{"compound": "Al6ZnY2", "space_group": "C2/m, #12", "method": "DFT-r2SCAN", "average distance from the Y site to its 17 nearest neighbors [Å]": 3.324}